DFT results

Bi2Sr2RbCs (P4mm, No. 99) / hybrid DFT (HSE06) / enthalpy of formation: -0.81 eV per atom
AgLiSO4 (I-4, No. 82) / hybrid DFT (HSE06) / enthalpy of formation: -1.53 eV per atom
Sn3CdO4 (Amm2, No. 38) / rVV10 / enthalpy of formation: -1.30 eV per atom
Na4BrCl3 (Amm2, No. 38) / DFT (r2SCAN) / enthalpy of formation: -1.93 eV per atom